Simulation summary

InAlSe2 in I4/mcm, no. 140 was studied in r²SCAN+rVV10, where its L* (CIELAB colour) equals 60, its colour parameter a* equals -1, its CIELAB b* equals -3 and its C*_ab equals 3. V3CrRu4 in Pmmm was studied in r2SCAN meta-GGA, where its (ρλ)_max (worst transport axis) equals 11.0 ×10⁻¹⁶ Ω m² and its current spin polarisation P equals 9 %. Within r2SCAN meta-GGA, Ac2AgPuO8 in P-1, no. 2 is found to have a calculated E_g (direct) of 1.23 eV and a bandgap calculated with spin–orbit coupling (SOC) of 1.10 eV. Within r2SCAN meta-GGA, Nb4InB2S in P-6m2 is found to have a B_0 of 165 GPa. Within r2SCAN meta-GGA, Cs2Sr2(CO3)3 in I2_13, no. 199 is found to have a Sr quadrupolar coupling constant C_Q (absolute value) of 40.9 MHz, a frequency of the uppermost Sr NQR line of 6.81 MHz, an EFG V_zz (C) of 2.94 ×10²¹ V/m² and an EFG asymmetry (C) of 0.02. Ca2CoNbO6 in P2_1/m, no. 11 was studied in r²SCAN+U, where its electron effective mass m_n* (density of states) equals 25 m₀, its conduction band effective density of states N_c at 300 K equals 3.1e+21 cm⁻³, its energy of the next same-spin conduction band above the lowest conduction band equals 0.00 eV, its hole eff. mass equals 1.7 m₀, its m*_DOS,h equals 5.7 m₀ and its valence band effective density of states N_v at 300 K equals 3.5e+20 cm⁻³. Ba4ZrTi3O12 in I4mm, no. 107 was studied in GW (G₀W₀@r²SCAN), where its spectral weight of the quasiparticle peak at the VBM equals 0.74, its quasi-particle pole strength at the conduction band bottom equals 0.75 and its bandgap calculated with spin–orbit coupling (SOC) equals 3.79 eV. TaNb3 in Fm-3m, no. 225 was studied in r2SCAN meta-GGA, where its B_0 equals 182 GPa. La2Ag2Au in Amm2, no. 38 was studied in r2SCAN meta-GGA, where its free-carrier plasma energy without interband screening equals 3.69 eV, its smallest principal Drude plasma energy ħω_p equals 3.55 eV, its lowest-energy plasmon equals 10.66 eV, its plasmonic figure of merit −ε′/ε″ at 633 nm equals 0.81, its solar absorptivity of the opaque material equals 37 % and its T_vis of a 10 nm film equals 43 %. La3AuSiS7 in P6_3, no. 173 was studied in r2SCAN meta-GGA, where its occupation n_5d per La atom equals 1.7, its occupation n_4f per La atom equals 0.2, its DOS-weighted average of E − E_VBM over occupied La 4f states equals -1.52 eV, its occupation n_5d per Au atom equals 9.5, its DOS-weighted average of E − E_VBM over occupied Au 5d states equals -3.51 eV and its occupation n_3p per Si atom equals 2.2. CaAu7Ga2Sn2 in Cmmm was studied in r2SCAN meta-GGA, where its mean net atomic charge of Ca from Bader analysis equals 1.43 e, its mean net atomic charge of Au from Bader analysis equals -0.58 e, its mean net atomic charge of Ga from Bader analysis equals 0.64 e and its mean net atomic charge of Sn from Bader analysis equals 0.67 e. strontium sulfate in I4_1/a, no. 88 was studied in r2SCAN meta-GGA, where its electron effective mass m_n* (density of states) equals 0.47 m₀, its conduction band effective density of states N_c at 300 K equals 8e+18 cm⁻³, its gap to the next-higher conduction band equals 0.65 eV, its hole eff. mass equals 4.4 m₀, its m*_DOS,h equals 9.2 m₀ and its valence band effective density of states N_v at 300 K equals 7e+20 cm⁻³. CuC10N4H4S4Cl2 in P-1, no. 2 was studied in r²SCAN+rVV10, where its second-order elastic constant C44 equals 14.8 GPa, its second-order elastic constant C55 equals 10.7 GPa, its second-order elastic constant C66 equals 10.1 GPa, its second-order elastic constant C14 equals -0.7 GPa, its second-order elastic constant C15 equals 1.4 GPa and its second-order elastic constant C16 equals -1.2 GPa. Within r²SCAN+rVV10, Rb3CuBr5 in Ibam is found to have a volume per atom of 33.7 A^3/atom. La2RuRh3Sb4 in P-4m2, no. 115 was studied in r2SCAN meta-GGA, where its lanthanum 5d density of states at the Fermi energy per eV per lanthanum atom equals 0.77, its lanthanum 4f density of states at the Fermi energy per eV per lanthanum atom equals 0.11, its ruthenium 4d density of states at the Fermi energy per eV per ruthenium atom equals 1.00, its rhodium 4d density of states at the Fermi energy per eV per rhodium atom equals 0.48, its antimony 5s density of states at the Fermi energy per eV per antimony atom equals 0.058 and its antimony 5p density of states at the Fermi energy per eV per antimony atom equals 0.29. The 193Ir Mössbauer spectrum of ScZr2Ir in Immm was studied in r2SCAN meta-GGA, where its iridium isomer shift referenced to metallic iridium equals 1.87 mm/s. Pd2Pt3Sn2 in C2/m was studied in r2SCAN meta-GGA, where its palladium 4d density of states at the Fermi energy per eV per palladium atom equals 0.33, its platinum 5d density of states at the Fermi energy per eV per platinum atom equals 0.38, its tin 5s density of states at the Fermi energy per eV per tin atom equals 0.068 and its tin 5p density of states at the Fermi energy per eV per tin atom equals 0.32. CaYSn6 in P4/mmm, no. 123 was studied in r2SCAN meta-GGA, where its L* (CIELAB colour) equals 91, its colour parameter a* equals 0.00, its CIELAB b* equals 4 and its C*_ab equals 4. Y3Bi2Se in Immm, no. 71 was studied in r²SCAN+rVV10, where its optical absorption per unit volume of a small spherical particle in water between 400 and 700 nm equals 11 μm²/μm³ and its optical absorption per unit volume of a small spherical particle in water between 700 and 1350 nm equals 9.6 μm²/μm³. Within r²SCAN+rVV10, Tl3SeF in P2_1/m, no. 11 is found to have an electron effective mass at 2° from the a axis of 0.18 m₀, a b-axis electron effective mass of 0.25 m₀ and an electron effective mass along a direction 2° from the reciprocal axis c* of 0.53 m₀. Within r2SCAN meta-GGA, Ca3Pd6PtB2 in R-3m, no. 166 is found to have a B quadrupolar coupling constant C_Q (absolute value) of 0.503 MHz and a frequency of the uppermost B NQR line of 0.251 MHz. SnRuSe in P2_1/c, no. 14 was studied in r2SCAN meta-GGA, where its L* (CIELAB colour) equals 72, its colour parameter a* equals -1, its CIELAB b* equals -2 and its C*_ab equals 2. Within r2SCAN meta-GGA, Mg2HfO4 in C2/m, no. 12 is found to have a m* of holes at 30° from the normal to (100) of 0.50 m₀, a m*_h,b of 1.8 m₀ and a valence-band hole effective mass at an angle of 30° to c of 6.4 m₀. Within r2SCAN meta-GGA, NbNiIrGa in I-4m2, no. 119 is found to have a niobium 4d density of states at the Fermi energy per eV per niobium atom of 0.13, a nickel 3d density of states at the Fermi energy per eV per nickel atom of 0.12, an iridium 5d density of states at the Fermi energy per eV per iridium atom of 0.12, a gallium 4s density of states at the Fermi energy per eV per gallium atom of 0.001 and a gallium 4p density of states at the Fermi energy per eV per gallium atom of 0.089.